Simulation summary

SmPtNiSi2 (space group I4mm) / MACE-MPA-0 (machine-learned potential) / bulk modulus: 116 GPa
BiMg3H3 (space group Pm-3m, cubic) / DFT-PBEsol / bulk modulus: 37 GPa